First-principles data

crystal	symmetry	case	functional	remark	result
Co2 Fe2 Ge1	No. 166	-	v2-sregTM	-	near-Fermi-level density of states (DOS, window half-width ≈ 0.2 eV) 0.575 states/eV per atom; spin polarization near the Fermi level -31.92 %; maximum local spin moment 2.605 Bohr magnetons
Mn5 Mo1 V4	No. 123	-	HISS	-	near-Fermi-level density of states (DOS, window half-width ≈ 0.2 eV) 0.259 states/eV per atom
AlB2-type BaGa2	P6/mmm	(11-20) surface, 8.7 Å film	vdW-DF-cx	doubtful	near-Fermi-level density of states (DOS, window half-width ≈ 0.2 eV) 0.624 states/eV per atom
Hf2PdNi3Al2	P3m1	(11-20) surface, 10.2 Å film	DFT-PBEsol	-	near-Fermi-level density of states (DOS, window half-width ≈ 0.2 eV) 0.692 states/eV per atom
Ag2 In1	-	thin (101)-oriented layer, slab thickness ca. 8 Å, Miller indices {610} in the underlying cubic lattice, Au substitution at the outermost In positions	HISS	-	near-Fermi-level density of states (DOS, window half-width ≈ 0.2 eV) 0.266 states/eV per atom
Fe1 Ni4 Pt3	No. 71	-	DFT-PBEsol	-	near-Fermi-level density of states (DOS, window half-width ≈ 0.2 eV) 1.091 states/eV per atom; spin polarization near the Fermi level -56.32 %; VRH shear modulus G 103.0 GPa; Hill-averaged Young's modulus 270.4 GPa; maximum local spin moment 3.071 Bohr magnetons; Poisson's ratio (Hill) 0.312
Fe2Sb3	R-3c	(10-11) surface, 5.2 Å film	DFT (r2SCAN)	-	near-Fermi-level density of states (DOS, window half-width ≈ 0.2 eV) 0.652 states/eV per atom; spin polarization near the Fermi level -21.50 %; maximum local spin moment 2.787 Bohr magnetons
Al1 Ga2 Pd2(11-20) surface	No. 164	d$_{slab}$ = 8.4 Å	DFT-PBEsol	doubtful	near-Fermi-level density of states (DOS, window half-width ≈ 0.2 eV) 0.410 states/eV per atom
PdNi2Al3	P4/mmm	(110) surface, 6.2 Å film	hybrid DFT (HSE06)	-	near-Fermi-level density of states (DOS, window half-width ≈ 0.2 eV) 0.351 states/eV per atom
Nb3 S4	No. 164	-	rVV10	-	near-Fermi-level density of states (DOS, window half-width ≈ 0.2 eV) 0.346 states/eV per atom
Ir3 Rh1	-	thin (0001)-oriented layer, about 11 Å thick, with cobalt in place of the outermost iridium	DFT-PBEsol	-	near-Fermi-level density of states (DOS, window half-width ≈ 0.2 eV) 1.395 states/eV per atom; spin polarization near the Fermi level -18.95 %; maximum local spin moment 1.862 Bohr magnetons
Al1 C2 V4 Zn1	No. 187	-	r2SCAN+D3(BJ)	-	near-Fermi-level density of states (DOS, window half-width ≈ 0.2 eV) 0.599 states/eV per atom
As2 Hf1 Ni1(100) surface	No. 129	d$_{slab}$ = 9.5 Å	r2SCAN-L	-	near-Fermi-level density of states (DOS, window half-width ≈ 0.2 eV) 0.677 states/eV per atom
zirconium(IV) telluride (ZrTe$_2$)	No. 12	(110) slab, d$_{slab}$ = 10.7 Å	hybrid DFT (HSE06)	doubtful	near-Fermi-level density of states (DOS, window half-width ≈ 0.2 eV) 0.260 states/eV per atom
Ag5Cu4	Fmmm	(010) surface, 8.1 Å film	optB88-vdW	-	near-Fermi-level density of states (DOS, window half-width ≈ 0.2 eV) 0.326 states/eV per atom
tungsten digermanide (WGe$_2$)	-	thin (101)-oriented layer, with a thickness of about 12 Å	hybrid DFT (HSE06)	-	near-Fermi-level density of states (DOS, window half-width ≈ 0.2 eV) 0.320 states/eV per atom
Cu2 Sc1 Si1(001) surface	No. 63	d$_{slab}$ = 12.6 Å	hybrid DFT (HSE06)	-	near-Fermi-level density of states (DOS, window half-width ≈ 0.2 eV) 0.199 states/eV per atom
Ba4 Ca5 Sr4(100) surface	No. 87	d$_{slab}$ = 22.2 Å	vdW-DF2	-	near-Fermi-level density of states (DOS, window half-width ≈ 0.2 eV) 1.548 states/eV per atom
Ga2 Pd2 Pt1 Rh1	-	thin (110)-oriented layer, ca. 7 Å thick, in the ordered crystal's own setting, outermost Ga sites occupied by Al	DFT-PBEsol	-	near-Fermi-level density of states (DOS, window half-width ≈ 0.2 eV) 0.572 states/eV per atom
Pd3 Te2(010) surface	No. 72	d$_{slab}$ = 10.9 Å	DFT-PBEsol	-	near-Fermi-level density of states (DOS, window half-width ≈ 0.2 eV) 0.624 states/eV per atom
Ag2AsSe3	Imm2	-	rVV10	-	near-Fermi-level density of states (DOS, window half-width ≈ 0.2 eV) 0.476 states/eV per atom
Al1 Ru2 Si1	No. 123	-	DFT-PBEsol	-	near-Fermi-level density of states (DOS, window half-width ≈ 0.2 eV) 0.442 states/eV per atom; average electron speed at the Fermi level 5.520 10⁵ m/s; VRH shear modulus G 128.9 GPa; Hill-averaged Young's modulus 329.7 GPa; elastic stiffness constant C$_{11}$ 453.2 GPa; elastic stiffness constant C$_{12}$ 154.8 GPa
As4 In5 P1(100) surface	No. 139	d$_{slab}$ = 4.0 Å	DFT (r2SCAN)	-	near-Fermi-level density of states (DOS, window half-width ≈ 0.2 eV) 0.275 states/eV per atom
Ag1 Co3 Ni2(11-20) surface	No. 187	d$_{slab}$ = 6.4 Å	DFT-PBEsol	-	near-Fermi-level density of states (DOS, window half-width ≈ 0.2 eV) 1.160 states/eV per atom; spin polarization near the Fermi level -77.05 %; maximum local spin moment 1.932 Bohr magnetons
Au5 In2 Sb2(11-20) surface	No. 164	d$_{slab}$ = 6.1 Å	HISS	-	near-Fermi-level density of states (DOS, window half-width ≈ 0.2 eV) 0.301 states/eV per atom
TiRu2Ge	-	(110) film, about 8 Å thick, with Pb for the outermost Ge	MS-PBEl	-	near-Fermi-level density of states (DOS, window half-width ≈ 0.2 eV) 0.592 states/eV per atom
As1 Pd1 Rh1(10-10) surface	No. 189	d$_{slab}$ = 5.6 Å	DFT (r2SCAN)	-	near-Fermi-level density of states (DOS, window half-width ≈ 0.2 eV) 0.400 states/eV per atom
Pd1 Ru1 Ti4(101) surface	No. 123	d$_{slab}$ = 11.7 Å	WC	-	near-Fermi-level density of states (DOS, window half-width ≈ 0.2 eV) 0.917 states/eV per atom
Ni2 Si4 Ti3	No. 12	-	DFT (r2SCAN)	-	near-Fermi-level density of states (DOS, window half-width ≈ 0.2 eV) 0.466 states/eV per atom
Hf5 Mn1 Rh4	No. 123	-	DFT (LDA)	doubtful	near-Fermi-level density of states (DOS, window half-width ≈ 0.2 eV) 0.742 states/eV per atom
Nb	-	(111) film, about 11 Å thick, with W for the outermost Nb	hybrid DFT (HSE06)	-	near-Fermi-level density of states (DOS, window half-width ≈ 0.2 eV) 0.897 states/eV per atom
Ag1 Cu2 Zn3(110) surface	No. 123	d$_{slab}$ = 6.0 Å	N12	doubtful	near-Fermi-level density of states (DOS, window half-width ≈ 0.2 eV) 0.322 states/eV per atom